Calculated properties

Task: estimate the r2SCAN result for hexagonal Sr2C12HF (space group P-6m2, No. 187) (spin-orbit: if heavy).
Answer: r2SCAN resistivity of a square wire of width 8 nm at room temperature, including any spin-orbit correction 13.2 uOhm cm

Q: What does HSE06 give for TlBiO2 (space group P4mm)?
A: The calculated bandgap energy is 2.14 eV.

Task: estimate the Meep, on r2SCAN result for rhombohedral La2Pd15Au2 (space group R-3m, No. 166).
Answer: 193 nm extinction ratio as a wire-grid polarizer 8.3 dB and transmittance of the wire-grid polariser at a wavelength of 193 nm 22 %

Q: What does HSE06 give for cubic PtZnP6 (space group Pn-3, No. 201)?
A: The volume is 17.4 Å³/atom.

Q: What does r2SCAN give for tetragonal Mo2CuIn8 (space group P4/mmm, No. 123)?
A: The mass density is 7.52 g/cm³, the ΔE vs. competing phases is 21 meV per atom, the atomization energy per atom is 3.16 eV atom⁻¹ and the density of states at the Fermi level is 0.23 per eV per atom.

Task: estimate the r2SCAN result for monoclinic La2PdPtO5 (space group P2/m, No. 10).
Answer: calculated lowest direct bandgap 1.71 eV

Q: What does AMSET without the carriers' screening of phonons (r2SCAN's bands fitted to HSE06's, with spin-orbit coupling) give for monoclinic ordered CdAs0.5P0.5 (space group P21/c, No. 14) (temperature: 900, bands: hse06, carriers: electrons, doping: 19)?
A: The n-type Seebeck coefficient S (10¹⁹ cm⁻³, 900 K, AMSET) is -425 μV K⁻¹, the (S²σ)_max (n-type, T = 900 K, AMSET) is 37.9 μW/(cm K²), the (S²σ)_max along the best-performing axis (n-type, T = 900 K, AMSET) is 41.9 μW/(cm K²), the n-type power factor anisotropy at 900 K (AMSET, best-axis peak over worst-axis value at the same doping) is 1.3 and the zT_max (n-type, 900 K, assumed κ_lat) is 1.74.

Q: What does r2SCAN, at 300 K with vibrations give for TiVO3 (space group R3c)?
A: The vibrationally corrected r²SCAN volume at room temperature is 10.32 Å³/atom.